DFT results

Formula; System; Method; Remark; Standard deviation over atoms of the initial-state Ga 1s shift [eV]; Lowest initial-state Ga 1s binding-energy shift (relative to their mean) [eV]; Highest initial-state Ga 1s binding-energy shift (relative to their mean) [eV]
non-crystalline In-Ga oxide of metal composition In:Ga = 2:1; 24 Ga atoms, quenched, defect-free, sample ID 5; DFT (r2SCAN); "not checked against measurements; a learned potential made the glass"; 0.23; -0.51; 0.45